Simulation summary

According to DFT-HSE06, WLi$_5$O$_5$ (space group C2/m) has a calculated band gap of 1.17 eV.
According to DFT-r2SCAN, Ta2FeRu5B2 (space group P4/mbm) has a calculated band gap of 0.00 eV.
According to DFT-r2SCAN, IrNb$_3$N (space group Cmcm) has a calculated band gap of 0.00 eV.
According to GW (G₀W₀@r2SCAN), monoclinic LiYO2 (space group P21/c) has a calculated band gap of 6.54 eV.
At the DFT-HSE06 level, VPdNiSe$_4$ (space group Imma) shows a calculated band gap of 0.00 eV.
At the DFT-HSE06 level, MnCuSeS (space group R3m) shows a calculated band gap of 0.00 eV.
At the DFT-HSE06 level, C$_{14}$H$_{18}$N$_{12}$O$_8$Zn (space group P$\bar{1}$) shows a calculated band gap of 4.08 eV.
According to DFT-HSE06, Ga$_4$In$_5$Cs$_3$ (space group I$\bar{4}$m2) has a calculated band gap of 0.47 eV.
According to DFT-HSE06, BiMg$_2$SrSb (space group P3m1) has a calculated band gap of 1.38 eV.
According to DFT-r2SCAN, EuRb$_2$P$_4$O$_{12}$ (space group I$\bar{4}$) has a calculated band gap of 0.75 eV.
At the r2SCAN+rVV10 level, BiRhLa$_3$ (space group Cmcm) shows a calculated band gap of 0.00 eV.
According to DFT-r2SCAN, PdNi$_2$Sc$_3$ (space group P4/mmm) has a calculated band gap of 0.00 eV.